DFT results

PET-OMAD-S (machine-learned potential) gives TlCuTiTe3 [P21/m] a formation energy of -0.45 eV/atom. PET-OMat-S (machine-learned potential) gives In5GaAs2Sb4 [Cm] (remark: without LO-TO splitting) a highest-frequency Γ mode without LO–TO splitting of 212 1/cm. DFT (LDA) predicts that CH₆BF₄N₃ [#160] (pressure: 1 GPa) (remark: doubtful) has a me* of 2.07 m_0. DFT-r2SCAN predicts that Ba3SiS [Imma] has a ρ of 3.866 g/cc, a mean NN distance of 3.117 angstrom, a lattice parameter along the a axis of 8.281 angstrom, a b lattice parameter of 12.11 angstrom, a c-axis length of 8.088 angstrom and an average distance from the S site to its 6 nearest neighbors of 3.107 angstrom. MACE-MPA-0 (machine-learned potential) predicts that Pt5Cu3 [Cmmm] has an incompressibility of 199 GPa. optB88-vdW predicts that As1 Ga1 In1 P1 [#119] has a total energy with respect to the Pmm2-ordered phase of 8.115 meV atom⁻¹. SevenNet-0 (machine-learned potential) gives Cu1 Ni7 Sn8 [#164] an elastic modulus C44 of 36.49 GPa, a VRH Poisson's ratio of 0.386, a polycrystalline longitudinal elastic wave velocity vl of 4.043 km/s, a vt (polycrystal) of 1.740 km/s and a θD^el of 224.8 K. DFT-PBEsol predicts that Ag1 Cu1 Mg1 Zn6 [#8] ((010) biaxial strain, ε = +1.5%) (remark: doubtful) has a strain energy of 2.605 meV atom⁻¹.